Simulation summary

| formula | case | functional | remark | substitution energy E_sub (Mo on the Si site, elemental solid reference states) [eV] | impurity segregation energy, E(this site) − E(same site type 4.9 Å deep) [eV] |
|---|---|---|---|---|---|
| one Mo atom filling a single Si vacancy in the uppermost plane of the Ni/Si-terminated NiSi (111) facet | b < a < c setting | BEEF-vdW on rescaled rev-vdW-DF2 geometries | the same calculation in rev-vdW-DF2 missed its lab check on pure metals; run without spin, though it may be magnetic; a whole plane shifted sideways, so it may depend on the slab's size; metastable, as a structure with a displaced host atom lies lower | 2.01 | -0.46 |